Crystal, Case, Functional, Remark, Kinetic energy of the slab (at 1.2 fs) [eV], Kinetic energy of the slab (at 7.1 fs) [eV], Kinetic energy of the slab (at 13 fs) [eV], Kinetic energy of the slab (at 19 fs) [eV], Kinetic energy of the slab (at 21.5 fs) [eV], Kinetic energy of the slab (at 25.5 fs) [eV]
Si(111):H (one H per top Si atom) after exchange of 5.2 H per nm² for F, "one impact of a neutral 25 eV Ar atom, incidence: normal, impact parameters: 1.28 Å (F, 1.6 Å above origin) and 1.25 Å (Si, 0.1 Å below origin), slab temperature: 0 K, depth origin: topmost host atom, positive downward", r2SCAN molecular dynamics, "one trajectory, not a mean", 0.00, 0.00, 0.03, 0.83, 1.98, 4.40